Calculated properties

crystal, system, method, remark, result
unsupported 8-cation-layer (011) slab cleaved from ferroelectric o-ZrO2 (Pca21), "polarization along c, 2 OH⁻ adsorbed on the positive surface and 2 H⁺ on the negative surface per 38 Å² cell", r2SCAN+rVV10, not checked against measurements, mean bond length in cation plane 7 from the P+ surface 2.141 angstrom; mean bond length in cation plane 8 from the P+ surface 2.074 angstrom
unsupported 12-cation-layer (011) slab cleaved from ferroelectric o-Hf0.5Zr0.5O2 (Pca21), "c as the polar axis, Hf layers alternating with Zr layers, 37 Å² surface cell with 3 H2O added to each side and 1 H⁺ removed from the positive side and placed on the negative side", r2SCAN+rVV10, not checked against measurements, mean bond length in cation plane 7 from the P+ surface 2.140 angstrom; mean bond length in cation plane 8 from the P+ surface 2.139 angstrom; mean bond length in cation plane 9 from the P+ surface 2.139 angstrom; mean bond length in cation plane 10 from the P+ surface 2.140 angstrom; mean bond length in cation plane 11 from the P+ surface 2.139 angstrom; mean bond length in cation plane 12 from the P+ surface 2.117 angstrom
unsupported 8-cation-layer (101) slab cleaved from ferroelectric o-HfO2 (Pca21), "polar axis along c, 1 HCl adsorbed on each surface per 36 Å² cell", r2SCAN+rVV10, not checked against measurements; it may have no barrier to the lower form; only metastable, mean bond length in cation plane 7 from the P+ surface 2.106 angstrom; mean bond length in cation plane 8 from the P+ surface 2.118 angstrom